First-principles data

DFT (PBEsol) predicts that Ti7Mn2 (C2/m) has an elastic Debye temperature of 432.9 K.

r2SCAN meta-GGA predicts that Cs2NH5 (Cm, no. 8) has an elastic Debye temperature of 134.7 K.